According to r2SCAN, Y6Al3S14 in P3 has a mean Bader atomic volume of yttrium of 14.5 Å3, a mean Bader atomic volume of aluminum of 4.8 Å3 and a mean Bader atomic volume of sulfur of 27.6 Å3.